Q: What does HSE06-D3(BJ)//r²SCAN+rVV10 give for HCOOH adsorbed on methyl-functionalized amorphous SiO2 (model of SiOCH) with 2.8 Si-CH3/nm² and 1.4 OH/nm² (1.45 nm² cell) (remark: not checked against measurements; one patch of a glass that a learned potential made; the slab may have a lower form)?
A: The molecular adsorption energy (negative if bound) is -0.77 eV.

Q: What does rev-vdW-DF2//r²SCAN+rVV10 give for Hf(NO3)4 adsorbed on a full inhibitor layer of acetic acid (bound by AcOH + NH2* → C2H3O2* + NH3; 4.3 per nm²) on a-Si3N4 with 4.3 NH2/nm² and 4.3 NH/nm² (1.16 nm² cell) (remark: not checked against measurements; one patch of a glass that a learned potential made; the slab has a lower form)?
A: The molecular adsorption energy (negative if bound) is -1.10 eV.

Q: What does r²SCAN+rVV10 give for (tert-butyl)(dimethylamino)dimethylsilane adsorbed on bare ruthenium(0001) (1.01 nm² cell)?
A: The molecular adsorption energy (negative if bound) is -1.36 eV.

Q: What does rev-vdW-DF2//r²SCAN+rVV10 give for WCl5 adsorbed on a full inhibitor layer of bis(dimethylamino)dimethylsilane (bound by SiMe2(NMe2)2 → SiC4H12N* + C2H6N*; 1.3 per nm²) on bare tungsten(110) (1.48 nm² cell) (remark: not checked against measurements; it binds more strongly between the inhibitors; the adsorbed precursor is ionized, so this holds only at about one per cell)?
A: The molecular adsorption energy (negative if bound) is -1.19 eV.

Task: estimate the RPBE//r²SCAN+rVV10 result for C6H6 adsorbed on pristine TiN(100) (1.16 nm² cell) (remark: not checked against measurements).
Answer: molecular adsorption energy (negative if bound) 0.41 eV

Task: estimate the rev-vdW-DF2//r²SCAN+rVV10 result for Mo(CO)6 adsorbed on a full inhibitor layer of trimethylamine (bound by NMe3 → C3H8N* + ½ H2; 3.3 per nm²), less one molecule per cell, on bare molybdenum(110) (1.54 nm² cell) (remark: not checked against measurements).
Answer: molecular adsorption energy (negative if bound) -0.55 eV

Task: estimate the r²SCAN+rVV10 result for MoCl5 adsorbed on a full inhibitor layer of (dimethylamino)trimethylsilane (bound by SiMe3(NMe2) + H* → SiC3H9* + C2H7N; 2.5 per nm²) on amorphous HfO2 with 6.7 OH per nm² (1.19 nm² cell) (remark: not checked against measurements; one patch of a glass that a learned potential made).
Answer: molecular adsorption energy (negative if bound) -0.74 eV

Task: estimate the HSE06-D3(BJ)//r²SCAN+rVV10 result for WF6 adsorbed on amorphous Al2O3 with 7.2 OH/nm² (1.11 nm² cell) (remark: not checked against measurements; includes a surface proton's move; one patch of a glass that a learned potential made; the slab has a lower form).
Answer: molecular adsorption energy (negative if bound) -1.86 eV

Q: What does rev-vdW-DF2//r²SCAN+rVV10 give for RuO4 adsorbed on hydroxylated wurtzite ZnO(0001), with 5.6 bridging OH per nm² (1.08 nm² cell) (remark: not checked against measurements; includes a rearrangement of the surface; the polar slab has an unscreened field)?
A: The molecular adsorption energy (negative if bound) is -0.93 eV.

Q: What does optB88-vdW//r²SCAN+rVV10 give for tetrakis(tert-butoxo)hafnium adsorbed on a full inhibitor layer of 3-hexyne (bound by hexyne → C6H9* + ½ H2; 2.7 per nm²), less one molecule per cell, on bare copper(111) (1.48 nm² cell) (remark: not checked against measurements)?
A: The molecular adsorption energy (negative if bound) is -1.37 eV.

Q: What does optB88-vdW//r²SCAN+rVV10 give for MoCl5 adsorbed on a full inhibitor layer of aniline (bound by aniline + OH* → C6H6N* + H2O; 2.7 per nm²) on OH-terminated a-MoO3 (4.1 OH/nm²) as a model for molybdenum native oxide (1.46 nm² cell) (remark: not checked against measurements; one patch of a glass that a learned potential made)?
A: The molecular adsorption energy (negative if bound) is -1.33 eV.

Task: estimate the rev-vdW-DF2//r²SCAN+rVV10 result for MoCl5 adsorbed on a full inhibitor layer of acetic acid (bound by AcOH + OH* → C2H3O2* + H2O; 3.9 per nm²), less one molecule per cell, on amorphous Ta2O5 with 4.7 OH per nm² (1.27 nm² cell) (remark: not checked against measurements; one patch of a glass that a learned potential made; the slab has a lower form).
Answer: molecular adsorption energy (negative if bound) -1.40 eV

Q: What does r²SCAN+rVV10 give for MoCl5 adsorbed on a full inhibitor layer of (dimethylamino)trimethylsilane (bound by SiMe3(NMe2) + H* → SiC3H9* + C2H7N; 2.8 per nm²) on Cu2O(100) with 5.6 bridging OH/nm² (model of native copper oxide) (1.43 nm² cell) (remark: not checked against measurements; its electronic state is in doubt; the adsorbed precursor is ionized, so this holds only at about one per cell)?
A: The molecular adsorption energy (negative if bound) is -1.01 eV.